Computed values

LAK run on tetragonal NaEuCd2 (P4/mmm) (remark: doubtful) finished: average vF = 5.372 10⁵ m/s
LDA (VWN) run on GaS, 2D sheet finished: calculated smallest direct gap = 2.605 eV